DFT results

| Crystal | Case | Functional | Remark | Result |
|---|---|---|---|---|
| a free-standing (010) film of 6 cation layers cut from polar orthorhombic (Pca21) ZrO2 | polar axis c, with 3 H2O taken up on each face per 27 Å² cell | LDA on r²SCAN+rVV10 geometries | the same calculation in r2SCAN+rVV10 missed its lab check; the bare film is only metastable | E_ads per H₂O on the clean slab (negative if exothermic) -1.646 eV |
| t-Hf₀.₅Zr₀.₅O₂ (100) slab in vacuum (P42/nmc, 8 cation layers) | indexed on a 3.6 × 3.6 × 5.2 Å cell, Hf and Zr in alternate planes, with 4 H2O taken up on each face per 37 Å² cell | one-shot HSE06 on r²SCAN+rVV10 orbitals and geometries | the same calculation in r2SCAN+rVV10 missed its lab check; the bare film is only metastable; it may have no barrier to the lower form; only metastable | E_ads per H₂O on the clean slab (negative if exothermic) -1.116 eV |
| slab model of the orthorhombic Pca21 HfO₂ (010) surface (free-standing, 6 cation layers) | polar axis c, with 1 NH3 taken up on each face per 26 Å² cell | LDA on r²SCAN+rVV10 geometries | not checked against measurements; the bare film is only metastable | E_ads per NH₃ on the clean slab (negative if exothermic) -1.965 eV |